Simulation summary

When oxygen vacancy (V_O) in low-density amorphous InGaZnO4 (ρ = 5.24 g/cm³) (simulation cell of 168 atoms, sample ID 7) is calculated with DD-PBE0 + transition-state theory with r2SCAN prefactors (remark: a learned potential made the glass; not checked against measurements; corrected for the glass's own relaxation; a lower path may be missing), the lg(D / cm² s⁻¹) at 100 °C for q = +2 is -20.4, the lg(D / cm² s⁻¹) at 200 °C for q = +2 is -16.1, the lg(D / cm² s⁻¹) at 300 °C for q = +2 is -13.4 and the lg(D / cm² s⁻¹) at 400 °C for q = +2 is -11.5. We ran PBEsol ΔSCF on r2SCAN+rVV10 geometries on a C atom (in C2H6GaO3; bonded to 2 H, O and Ga) of the adsorbed product of the step O-GaMe2* + O3 → O-GaMe(CH2-OOOH)* (earlier: GaMe3 binds at O-H and loses Me as CH4) on α-cristobalite SiO2(101) with 4.9 Q³ silanols/nm² (coverage = 0.61/nm2) (remark: its lab check passed, but had no case like this; the product may have lower forms) and found that its C 1s BE (vs. E_vac of the adsorbate-free surface, one-point calibration to experiment) is 290.80 eV.